Simulation summary

According to transition-state theory on rev-vdW-DF2//r2SCAN+rVV10, the etch step (*Ge)(*Si)(*SiH)SiF + HF(g) → (*Si)(*SiH)SiF2 + *GeH (HF breaking the Si-Ge back bond; Ge in place of one of the site's Si neighbours) on Si(100)-(2×1), with one H on each dimer atom (1.18 nm² cell) (remark: r2SCAN+rVV10 missed its lab check on barriers) has a log10 of the reaction rate per free site (s⁻¹) from the gas at 1 Torr and 25 °C of -14.5, a log10 of the reaction rate per free site (s⁻¹) from the gas at 1 Torr and 250 °C of -7.0, a log10 of the reaction rate per free site (s⁻¹) from the gas at 1 Torr and 600 °C of -2.9, a base-10 logarithm of the forward rate constant in s⁻¹ at 25 °C, with the adsorbed state as the initial state of -10.0, a base-10 logarithm of the forward rate constant in s⁻¹ at 250 °C, with the adsorbed state as the initial state of -0.5 and a base-10 logarithm of the forward rate constant in s⁻¹ at 600 °C, with the adsorbed state as the initial state of 4.6.